First-principles data

| Compound | System | Theory | Remark | Result |
|---|---|---|---|---|
| amorphous oxide of In and Zn in the atomic ratio 1:1 | O atom (bonded to 2 In and 2 Zn; 3.29 Å from the defect) at interstitial H (charge -1; as H on metal; nearest metals Zn at 1.6 Å, Zn at 1.7 Å, In at 3.3 Å, Zn at 3.5 Å and In at 3.6 Å) | DFT-r2SCAN | not checked against measurements; a learned potential made the glass; usually not the lowest form at this charge; without the cell's charged background, about 0.2 eV higher per unit of positive charge; with the core hole its sign may differ | ΔE_B(O 1s, initial state) with respect to the pristine-film O average 0.46 eV; initial-state ΔBE(O 1s) vs. the same atom without the defect 0.23 eV |
| rupture of the Si–O linkage of Si(CH2Cl)(CH3)2–OSiH3 by aqueous HF accompanied by H3O⁺, as a cluster model of a silylated oxide or low-k film | 3 additional explicit water molecules, 1 M preassociated etchant, direct pathway without adduct formation | ωB97M-V/C-PCM//B3LYP-D4 | this method missed its lab check; the change with temperature is unreliable | log10 of the reaction rate per bond in 1/s from the Eyring equation at 80 °C with the preassociated etchant complex at 1 M -2.1 |
| reaction HF* → F* + H* on Si-terminated MnP-type RhSi(011) (axes b < a < c) precovered with 17.7 F per nm² | supercell area of 1.58 nm² | RPBE//rev-vdW-DF2 | the layer has a lower arrangement that the search missed; the surface itself rearranges; the layer rearranges into a lower form than its reference; may include a further rebuilding of the surface; the clean surface was searched harder than the layer; only an estimate, as no saddle converged; a reactant or product has no intact minimum | change in apparent activation energy relative to the clean surface, both measured from the gas phase 1.40 eV |
| HfOF2 in the amorphous phase | reaction HfI4* → Hf vacancy + HfI4(g) at a top Hf atom (originally bonded to 6 F), 1.39 nm² supercell | HSE06-D3(BJ)//r2SCAN+rVV10 | not checked against measurements; a state may be metastable; one site of one small amorphous model | desorption energy of the etching product 2.12 eV |
| hydroxylated α-Al2O3(1-102), with 4.1 terminal OH and 4.1 bridging OH per nm² | S atom (in C2H5S; bonded to C, and to Al of the surface; accepting 2 H bonds from O) of reacted EtSH (split into C2H5S (on Al) and H (on O)), coverage 0.82 per nm² | HSE06 ΔSCF on r2SCAN+rVV10 geometries | its lab check passed, but had no case like this; other products may be lower | E_B(S 2p3/2) (adsorbate-free surface E_vac = 0, calibrated to one experimental line) 166.80 eV |
| clean Rh(111) | ordered monolayer of the amine C10H6F17N (R-NH2 → RNH2*, R = 1H,1H,2H,2H-perfluorodecyl), 2-molecule cell, 3.22 molecules/nm² | rev-vdW-DF2 | this kind of calculation missed its lab check; such changes were mostly too negative | ΔWF upon coating -1.07 eV |
| 4H-silicon carbide | defect pair of a S-for-C substitution and a Ge-for-Si substitution (SC–GeSi), on the hexagonal C and hexagonal Si sites, net moment 0 μB at charge +2 and 1 μB at charge +1 | HISS | the pair isn't bound at some charges | ΔQ in the one-dimensional configuration coordinate diagram (+2/+1) 1.43 amu^½ Å; maximum atomic displacement between charge states +2 and +1 0.23 Å |
| alpha-gallium(III) nitride | Re-for-Ga substitution (ReGa), charge state +2, 2 unpaired electrons | PBEsol (partly with r2SCAN force constants) + T-matrix | not checked against measurements; the defect's scattering is probably a little low; a charged defect's resonance can depend on the cell's size; leaves out scattering by the defect's spin or reorientation; from a small supercell, whose images affect the defect strongly | lowest phonon resonance frequency (sharp or broad resonance) in the scattering phase shifts 2.7 THz |